Simulation summary

Task: estimate the r²SCAN result for NbPt₈Ga₂ (space group C2/m).
Answer: ħω_p 2.97 eV, RMS Fermi velocity 2.67 ×10⁵ m/s, product of electrical resistivity ρ and carrier mean free path λ 16.9 ×10⁻¹⁶ Ω m², plasma frequency along the direction where it is lowest 2.69 eV, highest plasma frequency ωp in any direction 3.12 eV and product of bulk resistivity and mean free path (ρ0λ) along the optimal axis 14.8 ×10⁻¹⁶ Ω m²

Task: estimate the r²SCAN result for LiOsO₄ (space group P2/c).
Answer: ħω_p 1.98 eV, RMS Fermi velocity 2.44 ×10⁵ m/s, product of electrical resistivity ρ and carrier mean free path λ 33.4 ×10⁻¹⁶ Ω m², plasma frequency along the direction where it is lowest 0.78 eV, highest plasma frequency ωp in any direction 3.17 eV and product of bulk resistivity and mean free path (ρ0λ) along the optimal axis 13.8 ×10⁻¹⁶ Ω m²